Simulation summary

Compound & Symmetry & Case & Theory & Remark & Result \\
\hline
TiTaIr$_2$ & P4/mmm & (110) surface, 8.2-Å-thick slab & r2SCAN+SOC & - & density of electronic states g(E) within roughly 0.2 eV on either side of the Fermi level 0.826 states/eV per atom \\
Au$_5$Ag$_4$Zn & P4/mmm & - & DFT-PBEsol & - & density of electronic states g(E) within roughly 0.2 eV on either side of the Fermi level 0.254 states/eV per atom; G$_H$ 30.96 GPa; aggregate Young's modulus Y (VRH) 86.75 GPa; second-order elastic constant C$_{11}$ 198.6 GPa; second-order elastic constant C$_{12}$ 108.6 GPa; second-order elastic constant C$_{13}$ 133.1 GPa \\
Y$_6$RuGa$_2$ & P$\bar{6}$2m & - & hybrid DFT (HSE06) & - & density of electronic states g(E) within roughly 0.2 eV on either side of the Fermi level 0.809 states/eV per atom \\
Ti6BP2 & P-62m & (10-10) surface, 11.3 Å film & DFT-PBEsol & - & density of electronic states g(E) within roughly 0.2 eV on either side of the Fermi level 1.032 states/eV per atom \\
CaBi & - & (10$\bar{1}$0)-oriented film, about 13 Å thick, with magnesium in place of the outermost calcium & DFT-PBEsol & - & density of electronic states g(E) within roughly 0.2 eV on either side of the Fermi level 0.535 states/eV per atom \\
1T-hafnium ditelluride & P$\bar{3}$m1 & - & DFT (r2SCAN) & - & density of electronic states g(E) within roughly 0.2 eV on either side of the Fermi level 0.158 states/eV per atom; mean carrier speed at the Fermi energy 3.667 10⁵ m/s \\
HfTi$_2$CrC$_4$ & C2/m & (010) surface, 4.6-Å-thick slab & DFT-PBEsol & - & density of electronic states g(E) within roughly 0.2 eV on either side of the Fermi level 0.436 states/eV per atom; maximum site-projected spin moment 0.000 Bohr magnetons \\
Rh$_3$CoGa$_4$ & P4/mmm & - & DFT (r2SCAN) & - & density of electronic states g(E) within roughly 0.2 eV on either side of the Fermi level 0.279 states/eV per atom; spin polarization ratio near the Fermi energy 31.55 %; maximum site-projected spin moment 1.086 Bohr magnetons \\
CrRu$_2$ & C2/m & - & DFT (LDA) & - & density of electronic states g(E) within roughly 0.2 eV on either side of the Fermi level 1.028 states/eV per atom \\
ScSbSe & P4/nmm & (110) surface, 5.4-Å-thick slab & hybrid DFT (HSE06) & doubtful & density of electronic states g(E) within roughly 0.2 eV on either side of the Fermi level 0.407 states/eV per atom \\
V7Si & I4/mmm & (100) surface, 10.5 Å film & DFT (r2SCAN) & - & density of electronic states g(E) within roughly 0.2 eV on either side of the Fermi level 1.238 states/eV per atom \\
Mg$_2$Zn$_3$Al$_2$ & C2/m & (010) surface, 10.2-Å-thick slab & optB88-vdW & - & density of electronic states g(E) within roughly 0.2 eV on either side of the Fermi level 0.424 states/eV per atom \\
Pd$_3$InSn$_2$ & Cmcm & (100) surface, 12.2-Å-thick slab & DFT-PBEsol & - & density of electronic states g(E) within roughly 0.2 eV on either side of the Fermi level 0.478 states/eV per atom \\
Ni$_3$Si$_4$ & C2/m & (010) surface, 5.4-Å-thick slab & hybrid DFT (HSE06) & - & density of electronic states g(E) within roughly 0.2 eV on either side of the Fermi level 0.232 states/eV per atom \\
Zr$_5$Te$_4$ & I4/m & (001) surface, 7.6-Å-thick slab & DFT (r2SCAN) & - & density of electronic states g(E) within roughly 0.2 eV on either side of the Fermi level 0.901 states/eV per atom \\
YPt$_2$Ga & - & (10$\bar{1}$0)-oriented film, slab thickness of about 11 Å, indexed in the ordered cell, Pt atoms nearest the surface replaced with Pd & DFT (r2SCAN) & - & density of electronic states g(E) within roughly 0.2 eV on either side of the Fermi level 0.507 states/eV per atom \\
Ta$_4$CN$_3$ & P$\bar{6}$m2 & - & DFT (r2SCAN) & - & density of electronic states g(E) within roughly 0.2 eV on either side of the Fermi level 0.338 states/eV per atom \\
Hf$_2$VTe$_6$ & C2/m & - & HSE06+D3(BJ) & - & density of electronic states g(E) within roughly 0.2 eV on either side of the Fermi level 0.178 states/eV per atom; spin polarization ratio near the Fermi energy 12.47 %; maximum site-projected spin moment 2.004 Bohr magnetons \\
HfPt$_2$Cu & - & (100)-oriented film, ~8 Å slab cut parallel to the {110} planes of the tetragonal parent structure & DFT (LDA) & - & density of electronic states g(E) within roughly 0.2 eV on either side of the Fermi level 0.847 states/eV per atom \\
Sr$_2$AuCu & P2$_1$/m & (010) surface, 6.7-Å-thick slab & HSEsol+SOC & - & density of electronic states g(E) within roughly 0.2 eV on either side of the Fermi level 0.426 states/eV per atom \\
Nb$_2$WMo & F$\bar{4}$3m & (110) surface, 9.0-Å-thick slab & MGGAC & doubtful & density of electronic states g(E) within roughly 0.2 eV on either side of the Fermi level 0.834 states/eV per atom \\
RuPtO$_4$ & P2$_1$/c & (010) surface, 9.0-Å-thick slab & DFT (LDA) & - & density of electronic states g(E) within roughly 0.2 eV on either side of the Fermi level 0.700 states/eV per atom \\
Y$_4$Au$_5$In & P4/mmm & (110) surface, 7.5-Å-thick slab & hybrid DFT (HSE06) & doubtful & density of electronic states g(E) within roughly 0.2 eV on either side of the Fermi level 0.527 states/eV per atom \\
AgSn$_5$ & Cmmm & (010) surface, 7.3-Å-thick slab & WC & doubtful & density of electronic states g(E) within roughly 0.2 eV on either side of the Fermi level 0.647 states/eV per atom \\
BaSc$_2$S$_3$ & P$\bar{3}$m1 & (11$\bar{2}$0) surface, 7.6-Å-thick slab & DFT (r2SCAN) & - & density of electronic states g(E) within roughly 0.2 eV on either side of the Fermi level 0.549 states/eV per atom \\
La$_2$Ni$_2$Ga & P4/mbm & - & mBEEF & - & density of electronic states g(E) within roughly 0.2 eV on either side of the Fermi level 0.668 states/eV per atom \\
ZrTaIr$_2$ & P4/mmm & (110) surface, 10.5-Å-thick slab & HSE12s & - & density of electronic states g(E) within roughly 0.2 eV on either side of the Fermi level 0.774 states/eV per atom \\
MgScZn$_3$ & Cmcm & (001) surface, 4.3-Å-thick slab & r2SCAN+rVV10 & - & density of electronic states g(E) within roughly 0.2 eV on either side of the Fermi level 0.777 states/eV per atom \\
SrRuRhSi$_2$ & I$\bar{4}$m2 & (100) surface, 4.2-Å-thick slab & DFT-PBEsol & - & density of electronic states g(E) within roughly 0.2 eV on either side of the Fermi level 0.778 states/eV per atom \\
Sc5IrIn4 & P4/mmm & (110) surface, 6.7 Å film & DFT (r2SCAN) & doubtful & density of electronic states g(E) within roughly 0.2 eV on either side of the Fermi level 0.875 states/eV per atom \\
HfNbWC3 & P3m1 & (11-20) surface, 6.3 Å film & vdW-DF2 & - & density of electronic states g(E) within roughly 0.2 eV on either side of the Fermi level 0.551 states/eV per atom \\
Sc$_4$Co & I4/m & (101) surface, 11.9-Å-thick slab & DFT-PBEsol & - & density of electronic states g(E) within roughly 0.2 eV on either side of the Fermi level 1.343 states/eV per atom \\